TaNiB in Cmcm, #63, (170) slab, spin-unpolarized / r2SCAN / surface formation energy: 3.2 J m-2
Pt₂Au₃ in R3̄m, #166 / r2SCAN+rVV10 / E_form: 0.0 eV/atom
BiCu3Te3 in R-3 / r2SCAN+rVV10 / V/N: 25 Å³ per atom
CsDyBeTe3 in Cmcm / HSE06 / ρ: 5.32 g cm⁻³ / energy relative to competing phases: 19 meV atom⁻¹
LaSb₃O₉ in Cmcm, #63 / HSE06 / computed band-gap energy: 3.6 eV
YWN₃ in C2/c, #15 / r2SCAN / V/N: 15 Å³ per atom
Mn₅Ga₃ in Cmmm, #65, (110) slab / r2SCAN / surface formation energy: 1.4 J m-2
NdNiAl in P6̄2m, #189, neutral missing Ni atom (VNi) / r2SCAN (remark: 4f moments left out) / vacancy-induced change in total magnetic moment: 0.00 μB